SC16 GaAs, Mo replacing Ga (Mo(Ga)), 1/16 substitution by MACE-MPA-0 (machine-learned potential) → energy of substitution 1.9 eV
Y2Co12P7 in P-6, As substituting for P (site 1 of 3), 1 in 14 by DFT (r2SCAN) → energy of substitution 1.1 eV
Sr2OsO6 in P-3, Na substituting for Sr, 1 in 6 by DFT (PBEsol) → energy of substitution 4.9 eV
Pb3CdSSe3 in P1, Cu substituting for Cd, 1 in 4 by PET-OMat-S (machine-learned potential) → energy of substitution 1.2 eV